First-principles data

crystal, system, theory, remark, "reactant-state energy relative to the separated neutral dangling bond, H2 gas molecule and hole at the top of the Si0.25Ge0.75 valence band [eV]", "energy of the transition state measured from the separated neutral dangling bond, H2 gas molecule and hole at the top of the Si0.25Ge0.75 valence band [eV]", "energy of the final configuration relative to an isolated uncharged dangling bond, H2 in vacuum and a hole at the valence-band maximum of Si0.25Ge0.75 [eV]"
a Ge dangling bond (backed by two Ge and one Si) near the interface of SiO2 on relaxed Si0.25Ge0.75(001), "0.5 Å into the Si0.25Ge0.75 from interface 2, total charge +1, reaction: Ge-H + H on an anion → bare Ge + H2", DFT-r2SCAN, one path at one site in one model; the same calculation in HSE06 missed its lab check, 0.54, 1.05, 0.72